Calculated properties

clean Si(001)-2×1, band of the symmetric Ge-Si stretch of SiH2 bonded to two Ge (one mode per cell) at the reacting site after the step SiH2(g) → SiH2* (at neighbouring atoms of two dimers in one row (bare Ge and bare Ge)), 2.4 nm² cell / r²SCAN+rVV10 (remark: the product may have lower forms; less sure, as it couples to atoms that were held) / harmonic normal-mode frequency 312 1/cm / harmonic wavenumber with deuterium substituted for hydrogen 304 1/cm
β-Si3N4(0001) with 6.0 NH2 and 6.0 NH per nm², band of the N-H stretch of hydrogen-bonded NH bonded to two Si (the higher in wavenumber of 2 such; one mode per cell) at the reacting site after the step N-H* + SiMe3Cl → N-SiMe2Cl* + CH4, 1.5 nm² cell / HSE06-D3(BJ) (remark: such values missed their lab check in r2SCAN+rVV10; the product may have lower forms) / harmonic normal-mode frequency 3366 1/cm
the gas-phase dissociative electron attachment e⁻ + SnH2Me2 → SnH2Me⁻ + CH3 / CCSD(T)//ωB97X-D3(BJ) (remark: not checked against measurements) / Eth (thermochemical, 0 K) 1.22 eV
cubic ordered Mg₀.₅Cd₀.₅Ag [Fm3̄m], r2SCAN structure / r2SCAN meta-GGA / ballistic conductance per unit area across the (001) plane 0.799 ×10¹⁵ S/m² / ballistic conductance per unit area across the (110) plane 0.783 ×10¹⁵ S/m² / ballistic conductance per unit area across the (111) plane 0.823 ×10¹⁵ S/m²
tetragonal-phase (P4mm) PbTiO₃(001) with RuO₂-terminated SrRuO₃(001) top and bottom contacts shorted together, 17 cation planes thick, ending in PbO, cubic perovskite SrRuO3 strained to fit the film, abrupt single-domain model, with Sr in place of all the outermost cations at its top interface, polarized away from the top interface / TASK on r²SCAN+rVV10 geometries (remark: not checked against measurements; sensitive to spin; a band edge is near the Fermi level in r2SCAN+rVV10, so carriers may spill into the film; a band edge is near the Fermi level in r2SCAN+rVV10, so carriers may spill into the film in the reference capacitor) / n-type Schottky barrier shift at the top interface with respect to the stoichiometric case 0.31 eV
CF2 adsorbed on Ir(111) / optB88-vdW//rev-vdW-DF2 (remark: the same calculation in rev-vdW-DF2 missed its lab check) / formation energy relative to HF(g), CH₄(g) and H₂(g) 1.81 eV
adlayer of acac on Al-terminated θ-CuAl2(001), 1.46 nm² cell, acac: acetylacetonate / r²SCAN+rVV10//rev-vdW-DF2 (remark: not checked against measurements; the surface itself rearranges; a forced packing, past saturation; may be too high, as it was run without spin) / coverage-dependent average formation energy per adsorbate, θ = 5.5 nm⁻², relative to CH₄, H₂O and H₂ in the gas phase 5.39 eV
amorphous InGaZnO4 with 6.9 OH per nm², HfCl4 adsorbed on a full inhibitor layer of aniline (bound by aniline + OH* → C6H6N* + H2O; 4.3 per nm²), 1.16 nm² cell / r²SCAN+rVV10 (remark: not checked against measurements; one patch of a glass that a learned potential made; the slab has a lower form) / ΔE_ads for the molecularly adsorbed state (negative = stable) -0.57 eV
F-43m SiGe with [Tl_Ge] = 1.5×10²¹ cm⁻³ (6.25% of Ge sites), ordered alloy, periodic array of neutral dopants, at the undoped r2SCAN lattice, no spin-orbit coupling / r2SCAN meta-GGA (remark: not checked against measurements) / E_VBM − EF of the pure host at equal hole concentration with a homogeneous compensating background charge 0.448 eV
free-standing Hf₀.₅Zr₀.₅O₂ slab (parent phase: polar orthorhombic Pca21, orientation: (011), cation layers: 6), polar axis c, Hf and Zr in alternate planes, with 1 × (OH⁻ added on the positive face and H⁺ added on the negative face) per 37 Å² cell / HSE06 on r²SCAN+rVV10 geometries (remark: not checked against measurements) / specific surface energy (mean of both faces, relative to the crystal and free H2O at 0 K) 1.09 J/m^2 / excess energy over the bulk monoclinic (P21/c) polymorph and free H₂O molecules at 0 K 493.3 meV per cation / ΔE_bulk of the parent phase relative to the m-phase (P21/c) 66.5 meV per cation / formation energy per pair of surface charges from the clean film and H₂O (negative when energetically favoured) -2.944 eV
amorphous indium gallium zinc oxide with an atomic ratio of In:Ga:Zn = 3:2:1, O atom (bonded to 3 In and 1 Ga; 3.37 Å from the defect) at an O vacancy (charge +2; the missing O was bonded to 3 In and 1 Ga; nearest metals In at 2.1 Å, In at 2.5 Å, In at 2.5 Å, Ga at 2.8 Å and Ga at 3.7 Å) / HSE06 on r²SCAN geometries (remark: such values missed their lab check; a learned potential made the glass) / ¹⁷O quadrupolar coupling constant C_Q 1.77 MHz
amorphous Ga₂O₃, O atom (bonded to 4 Ga; to 3 Ga without the defect; 3.78 Å from the defect) at interstitial H (charge -1; as a hydroxyl; nearest metals Ga at 2.2 Å, Ga at 2.7 Å, Ga at 3.0 Å, Ga at 3.2 Å and Ga at 3.3 Å) / HSE06 on r²SCAN geometries (remark: such values missed their lab check; a learned potential made the glass; metals trap two of the electrons, and in HSE06 such forms are almost never as stable as charge +1; includes a lasting rearrangement of the glass) / ¹⁷O quadrupolar coupling constant C_Q 3.99 MHz
monoclinic HfO₂, tantalum interstitial, net spin 0 μB at charge +1 and 1 μB at charge 0 / HISS (remark: a lower electronic state was found; the carrier changes its orbital on the way; from an extrapolated curve; such barriers missed their lab check, and real ones can be far lower) / classical electron trapping barrier from configuration-coordinate potential energy curves, defect charge +1 before capture 0.01 eV
N_O in amorphous In-Ga-Zn-O (In:Ga:Zn = 2:2:1), at an O site originally bonded to Ga at 1.89 Å, In at 2.08 Å, In at 2.09 Å / DD-PBE0 (remark: a learned potential made the glass; not checked against measurements, and a related check on crystals missed; one site in one model) / transition level (-1/+1) below Ec 0.99 eV / transition level (-1/+1) above Ev 2.58 eV
(101) surface of α-cristobalite SiO₂ with a single-silanol density of 4.9 nm⁻², N atom (in C10H24N3W; bonded to C and W; one of 2 alike) of the adsorbed product of the step O-H* + W(NtBu)2(NMe2)2 → O-W(NtBu)2(NMe2)* + HNMe2, coverage 0.61 per nm² / PBEsol ΔSCF on r²SCAN+rVV10 geometries (remark: not checked against measurements; the product may have lower forms) / core-level N 1s binding-energy shift (relative to N bonded to C and W in gaseous W(NtBu)2(NMe2)2) 0.54 eV
decomposition of surface-bound CH₃CH(CH₃)CH₂C(CH₃)CH₃ to surface-bound CH₃CH(CH₃)CHC(CH₃)CH₃ and hydrogen adatom on Ru(0001) / optB88-vdW//rev-vdW-DF2 (remark: not checked against measurements) / reaction energy at infinite separation of the adsorbed species -0.42 eV
aqueous cleavage of the Si-O bond of Si(CH2NH2)(OH)2-OSiH3 (a cluster model of a low-k film or a silane's monolayer) by HF, 3 further explicit waters, etchant at 1 mol/L, associative path / ωB97M-V/SMD//B3LYP-D4 (remark: this method missed its lab check) / ΔE‡_elec(gas) contribution to ΔG‡ (25 °C) 22.8 kJ/mol / implicit-solvent correction to the activation free energy at 25 °C 15.9 kJ/mol / ZPE correction to the activation free energy at 25 °C 1.8 kJ/mol / thermal enthalpy term in the activation free energy at 25 °C -3.1 kJ/mol / contribution of the entropy of activation to ΔG‡ at 25 °C (−TΔS‡) 10.1 kJ/mol
the gas-phase reaction (CH3)3CNH2 → CH3C(CH2)CH3 + NH3 / ωB97M(2)//PBE0-D3(BJ) (remark: not checked against measurements) / molar enthalpy of reaction at 298 K 63.2 kJ/mol
Sb_6/TiN(111)-Ti (clean surface, Ti-terminated), unreacted with the surface / GGA-PBEsol (remark: the same calculation in r2SCAN+rVV10 missed its lab check; a larger cell may hold a lower, longer shape; the slab's magnetism may be an artefact) / energy of the heaped or upright form less the flat-lying form 4.45 eV
Yb-doped polar orthorhombic ZrO₂ (Pca2₁) with Yb on 6.25% of cation sites and charge-compensating vacancies on 1.56% of O sites, stress-free, one quasi-random Zr30Yb2O63 cell, uniform polarization reversal through the tetragonal structure / HSE06 on r²SCAN+rVV10 geometries (remark: 4f levels left out) / computed energy band gap (at the transition state) 5.23 eV
amorphous In-Ga-Zn oxide (In:Ga:Zn = 10:1:1), O atom (bonded to 4 In at 2.16 to 2.29 Å), defect-free, quenched sample 2 / r2SCAN meta-GGA (remark: such values missed their lab check; a learned potential made the glass) / ¹⁷O quadrupolar coupling constant C_Q -3.38 MHz / electric field gradient asymmetry parameter 0.70
gas-phase reaction GeH3(iPr) → GeH2 + C3H8 / PBE0-D3(BJ) / magnitude of the imaginary frequency at the transition state 1092 1/cm / TS Ge-H bond distance (cleaving bond) 1.530 angstrom / TS Ge-C bond distance (cleaving bond) 2.373 angstrom / r‡(C···H), forming 1.677 angstrom
initially clean W(110) after adsorption of 1.2 F atoms per nm², reaction 1/2 F2(g) → F(surface), 0.85 nm² cell / RPBE//r²SCAN+rVV10 (remark: r2SCAN+rVV10 missed its lab check) / mean reaction energy between zero coverage and this coverage -3.52 eV
polar orthorhombic (Pca21) ZrO2 with Ba on 3.12% of the cation sites and compensating vacancies on 1.56% of the O sites, stress-free, one quasi-random Zr31BaO63 cell / r²SCAN+rVV10 / direction-averaged clamped-strain static permittivity 25.3 / long-axis (a) static dielectric constant, strain-clamped 21.9 / low-frequency dielectric constant along [010], clamped cell 26.4 / εc at fixed strain (static, polar axis) 27.7